First-principles data

We ran CCSD(T)//ωB97X-D3(BJ) on the ZnCl + rearranged NSi<sub>2</sub>H<sub>6</sub>⁺ + 2e⁻ channel in the electron ionization of gas-phase ZnCl(NSi<sub>2</sub>H<sub>6</sub>) (remark: not checked against measurements) and found that its thermochemical threshold energy at 0 K is 9.89 eV.
We ran B2GP-PLYP-D3(BJ)//ωB97X-D3(BJ) on the gas-phase dissociative electron attachment e⁻ + FeO → Fe⁻ + O (remark: not checked against measurements) and found that its thermochemical threshold energy at 0 K is 3.30 eV.
We ran B2GP-PLYP-D3(BJ)//ωB97X-D3(BJ) on the polar dissociation of an isolated CF<sub>3</sub>COF molecule to CF<sub>3</sub>CO⁺ and F⁻ by electron impact (parent molecule: trifluoroacetyl fluoride) (remark: not checked against measurements) and found that its thermochemical threshold energy at 0 K is 10.22 eV.
We ran r2SCAN-D4//ωB97X-D3(BJ) on the gas-phase dissociative electron attachment e⁻ + GeHBr3 → GeHBr2⁻ + Br (remark: not checked against measurements) and found that its thermochemical threshold energy at 0 K is 0.23 eV.
When the gas-phase dissociative ionization e⁻ + SiH2(NSi2H6) → SiH(NSi2H6) + H⁺ + 2 e⁻ is calculated with r2SCAN-D4//ωB97X-D3(BJ) (remark: not checked against measurements), the thermochemical threshold energy at 0 K is 16.16 eV.
When the gas-phase ion-pair formation e⁻ + Rh(PH3) → Rh⁻ + PH3⁺ + e⁻ is calculated with ωB97M-V//ωB97X-D3(BJ) (remark: not checked against measurements; an atom's spin-orbit lowering may be too small), the thermochemical threshold energy at 0 K is 10.75 eV.
When the gas-phase ion-pair formation e⁻ + MoCl2(OMe) → MoCl2⁻ + OCH3⁺ (rearranged) + e⁻ is calculated with CCSD(T)//ωB97X-D3(BJ) (remark: not checked against measurements), the thermochemical threshold energy at 0 K is 8.64 eV.
When the gas-phase dissociative ionization e⁻ + SnCl2(thf) → SnCl(thf) + Cl⁺ + 2 e⁻ (thf: tetrahydrofuran) is calculated with PBE0-D3(BJ)//ωB97X-D3(BJ) (remark: not checked against measurements), the thermochemical threshold energy at 0 K is 17.07 eV.